Simulation summary

With rev-vdW-DF2, we obtain for the reaction Si2* → 2 Si* on Si-terminated Mo3Si(110) (remark: this method missed its lab check) an energy barrier for the surface reaction from the adsorbed initial state of 0.44 eV.
Calculations on a single Au adatom on bare θ-TaN(0001), ending in Ta with transition-state theory on RPBE with rev-vdW-DF2's prefactor (remark: the same calculation in r2SCAN+rVV10 missed its lab check on barriers) yield a hopping rate per path in the easiest direction at 25 °C of 1.2e+08 s⁻¹, a hopping rate per path in the easiest direction at 100 °C of 8e+08 s⁻¹, a hopping rate per path in the easiest direction at 250 °C of 6.9e+09 s⁻¹ and a hopping rate per path in the easiest direction at 400 °C of 2.3e+10 s⁻¹.
With r2SCAN+rVV10//rev-vdW-DF2, we obtain for the reaction RhCp(CO)* → Rh(CO)* + (Cp)* on Si-terminated MnP-type RhSi(011) (axes b < a < c) (remark: the same calculation in rev-vdW-DF2 missed its lab check; a much lower path may exist; DFT didn't follow the whole path) an energy barrier for the surface reaction from the adsorbed initial state of 1.35 eV.
Calculations on a Ga atom occupying an In lattice site in zinc-blende InP (F-43m, cubic) (uncharged defects, concentration 1×10^20 cm^-3) with HSE06 (partly with r2SCAN force constants) + T-matrix and Boltzmann transport (remark: the same calculation in r2SCAN missed its lab check) yield a lattice thermal conductivity at room temperature with defect scattering from the mass difference only of 51.4 W m-1 K-1 and a LTC at room temperature with the defect modelled solely by changes in interatomic force constants of 58.8 W m-1 K-1.
With ωB97M-V/SMD//B3LYP-D4, we obtain for the first intermediate in the aqueous cleavage of the Si-N bond of Si(NH2)3-N(SiH3)2 (a cluster model of silicon nitride) by F⁻ with NH4⁺ (3 further explicit waters, etchant at 1 mol/L, its parts already together, associative path; at this point: adduct) a Wiberg index of the scissile Si–N bond to the leaving group of 0.60, an IAO charge on the central Si atom of 1.71 e, an intrinsic atomic orbital (IAO) charge of the departing nitrogen of -1.32 e and a Si-O WBO (newly formed bond) of 0.66.
Calculations on the etch step (*Si)(*SiH)SiCl2 + HCl(g) → (*SiH)SiCl3 + *SiH (HCl breaking the Si-Si back bond; once the site has reacted with 1 HCl) on Si(110):H (1 H per top Si) (simulation box with 1.25 nm² in-plane area) with r2SCAN+rVV10 (remark: this method missed its lab check on barriers) yield an activation energy from the adsorbed state of 1.62 eV, a saddle-point energy relative to the separated-reactant asymptote of 1.37 eV and a reverse barrier of 3.38 eV.
Calculations on the Ne + Br system (two neutral atoms in free space) (unrestricted formalism, lowest electronic state obtained) with scalar-relativistic r2SCAN yield a ⟨S²⟩ at 1.6 Å of 0.75, a ⟨S²⟩ at 1.8 Å of 0.75, a ⟨S²⟩ at 2 Å of 0.75, a ⟨S²⟩ at 2.2 Å of 0.75, a ⟨S²⟩ at 2.4 Å of 0.75 and a ⟨S²⟩ at 2.6 Å of 0.75.
Calculations on an O atom (bonded to 3 Ga at 1.88 to 2.02 Å) in amorphous indium gallium zinc oxide with an atomic ratio of In:Ga:Zn = 2:3:1 (no defects, quench #2) with r2SCAN with semicore states (remark: such values missed their lab check; a learned potential made the glass) yield an oxygen-17 quadrupolar coupling C_Q of 5.17 MHz.
With rev-vdW-DF2, we obtain for the reaction WCp2* + O* → W(cyclo[CCHCHCHCH])(Cp)* + OH* on W(110) (remark: this method missed its lab check) an ETS − EIS, with the reactants adsorbed separately as the initial state of 1.66 eV.
Calculations on the etch step *ReBr + *Br → ReBr2(g) (the Re is an adatom, and takes Br from the terrace) on Br-covered Re(0001) (3.8 Br atoms per nm² on the terrace) (periodic surface cell, 1.05 nm² in area) with rev-vdW-DF2//r2SCAN+rVV10 (remark: not checked against measurements) yield a reaction energy to the adsorbed products, before desorption of 0.36 eV and an energy change to the adsorbed product in its lowest-energy binding mode found of -0.09 eV.
With rev-vdW-DF2, we obtain for CH2 on Al/Ni-terminated NiAl(110) with 8.5 preadsorbed CH3 per nm² (slab area 0.94 × 10⁻¹⁴ cm² per cell) (remark: the layer rearranges into a higher form than its reference, and a lower one may exist) a shortest interfacial C–Al bond, adsorbate C to surface Al of 1.99 Å, a shortest interfacial C–Ni bond, adsorbate C to surface Ni of 2.02 Å and a maximum C–H bond distance in the adsorbate of 1.13 Å.
Calculations on gaseous WBr3 (10 Pa in 100 Pa of N2) with unimolecular rate theory on PBE0-D3(BJ) (remark: the same calculation in ωB97M-V missed its lab check on main-group rates; a ground state's spin is unsure) yield a log10 of an upper bound on the summed rates of all one-step unimolecular decomposition channels in s⁻¹ at 100 °C of -36.3, a log10 of an upper bound on the summed rates of all one-step unimolecular decomposition channels in s⁻¹ at 200 °C of -26.0, a log10 of an upper bound on the summed rates of all one-step unimolecular decomposition channels in s⁻¹ at 300 °C of -19.4 and a log10 of an upper bound on the summed rates of all one-step unimolecular decomposition channels in s⁻¹ at 400 °C of -14.8.
With ωB97X-D3(BJ), we obtain for gaseous ClF3 (name: chlorine trifluoride) a harmonic wavenumber of normal mode 1 of 6 in order of increasing frequency of 338 cm-1, a harmonic wavenumber of normal mode 2 of 6 in order of increasing frequency of 347 cm-1, a harmonic wavenumber of normal mode 3 of 6 in order of increasing frequency of 454 cm-1, a harmonic wavenumber of normal mode 4 of 6 in order of increasing frequency of 566 cm-1, a harmonic wavenumber of normal mode 5 of 6 in order of increasing frequency of 727 cm-1 and a harmonic wavenumber of normal mode 6 of 6 in order of increasing frequency of 806 cm-1.
With PBE0-D4//rev-vdW-DF2, we obtain for crystalline BiCl3 (molecular crystal, space group Pnma) (remark: the same calculation in rev-vdW-DF2 missed its lab check on differences between like compounds; melting and decomposition are ignored; the crystal's bond lengths may be wrong, to judge by measurements; the molecule's bonding changes as it leaves the crystal) a decimal logarithm of the saturated vapour pressure in Pa at 25 °C of -7.0, a decimal logarithm of the saturated vapour pressure in Pa at 175 °C of 0.3, a decimal logarithm of the saturated vapour pressure in Pa at 225 °C of 1.7, a decimal logarithm of the saturated vapour pressure in Pa at 275 °C of 2.8 and a sublimation temperature at 1 Torr vapor pressure of 517 K.
Calculations on an In atom (with a share of the trapped electrons; neighbours O at 2.07, 2.22 and 2.39 Å; nearest metal Zn at 2.75 Å; 1.7 Å from the defect) at an O vacancy (charge 0; the missing O was bonded to 1 In, 2 Ga and 1 Zn; nearest metals In at 1.7 Å, Ga at 2.0 Å, Zn at 2.1 Å, Ga at 2.2 Å and In at 3.7 Å) in amorphous indium gallium zinc oxide with an atomic ratio of In:Ga:Zn = 3:1:2 with LAK on r2SCAN geometries (remark: such values missed their lab check, which had only other elements; a learned potential made the glass; it may ionize in a larger cell) yield an indium-115 quadrupolar coupling C_Q of -428 MHz and a quadrupole asymmetry parameter η of 0.50.
With HSE06 + Boltzmann transport with a constant mean free path, we obtain for BaSb2 (P21/m, monoclinic) (relaxed using the r2SCAN functional, b the shortest axis and c the longest) (remark: the same calculation in r2SCAN missed its lab check; without dispersion, so weakly bound layers or chains may lie too far apart; its Fermi surface is small, so slight doping could change this greatly; this method found a gap on its coarse mesh, which may be false) a low-field ordinary Hall constant at 295 K, averaged over field directions (positive if hole-like) of -1040 ×10⁻¹⁰ m³/C.
Calculations on SiH4 adsorbed on amorphous SiO2 with 2.1 OSiMe3 and 2.1 OH per nm² (adsorbed without dissociation, 0.69/nm²) with ωB97M-V//r2SCAN+rVV10 (remark: not checked against measurements; distant slab atoms move, so it may depend on the cell's size; one small patch, and a learned potential made the glass; the surface is metastable, as it has a lower form) yield an adsorption energy (negative if bound) of -0.39 eV.
With ωB97M-V//ωB97X-D3(BJ), we obtain for gaseous ZrCl4 (name: zirconium tetrachloride) an ionization energy without geometry relaxation of 11.99 eV.
Calculations on a Zn atom (bonded to 3 O; to 4 O without the defect; 3.74 Å from the defect) at an O vacancy holding one H (charge +1; as H on metal; the missing O was bonded to 2 In, 1 Ga and 1 Zn; nearest metals Ga at 1.8 Å, Zn at 2.0 Å, In at 2.5 Å, In at 3.1 Å and In at 3.7 Å) in low-density amorphous InGaZnO4 (5.24 g/cm³) with DFT-r2SCAN (remark: not checked against measurements; a learned potential made the glass; without the cell's charged background, about 0.2 eV higher per unit of positive charge; with the core hole its sign may differ) yield a Zn 1s binding energy shift without final-state effects, relative to the Zn average in the defect-free film of 0.46 eV and an initial-state ΔBE(Zn 1s) vs. the same atom without the defect of 0.29 eV.
With RPBE//rev-vdW-DF2, we obtain for the H-transfer step from adsorbed SiHF3 to the Rh(111) surface, SiHF3* → SiF3* + H* (remark: not checked against measurements) a reaction energy at infinite separation of the adsorbed species of -1.06 eV.
With r2SCAN+rVV10, we obtain for a full inhibitor layer of butylphosphonic acid (bound by BuPO3H2 → PC4H10O3* + ½ H2) on bare Ru(0001) surface (A = 1.57 nm², θ = 5.7 molecules nm⁻²) (remark: this method missed its lab check on layers' densities and losses) a total reaction energy of the layer divided by its number of molecules of -2.33 eV and a ΔE_rxn for re-adsorbing the most weakly bound molecule of -2.85 eV.
With transition-state theory on optB88-vdW//r2SCAN+rVV10 (no better than guessing on published processes), we obtain for the initial uptake of RuO4 after the inhibitor N,N-dimethylaniline (100 Pa; a full layer wherever it stays) on clean TiN(100) versus NH2/NH-terminated amorphous Si3N4 (4.3 and 4.3 nm⁻², respectively) (partial pressure of the precursor: 10 Pa) (remark: r2SCAN+rVV10 missed its lab check on sticking probabilities; first steps on ideal surfaces, not a film's selectivity; one patch of a glass that a learned potential made; the limits are for a further step that takes 1 s or no time; the slab has a lower form; this approach missed its lab check on selectivity) a log₁₀ of uptake rate on TiN(100) over Si3N4 (lower limit, 350 °C) of 6.7 and an upper limit of lg(R_TiN(100)/R_Si3N4) at T = 350 °C of 8.4.
Calculations on BaRu3Sn6 (Cmcm, orthorhombic) (geometry optimized at the r²SCAN level, axis convention c < a < b) with r2SCAN + spin-orbit coupling yield an a-axis ρ₀λ figure of merit in the constant-mean-free-path approximation of 39.0 ×10⁻¹⁶ Ω m², a ρ₀λ product along b (constant mean free path approximation) of 384 ×10⁻¹⁶ Ω m², a product of bulk resistivity and electron mean free path for current along c, with constant mean free path of 19.4 ×10⁻¹⁶ Ω m² and a ρλ product (constant mean free path, from the direction-averaged conductivity) of 37.6 ×10⁻¹⁶ Ω m².
With RPBE//rev-vdW-DF2, we obtain for N(CH3)2 transfer from Al(N(CH3)2)3Br* to the Al/Sc-terminated Al3Sc(111) surface to give Al(N(CH3)2)2Br* and N(CH3)2* (remark: this method puts whole depositions too far uphill) a reaction energy at infinite separation of the adsorbed species of -0.32 eV.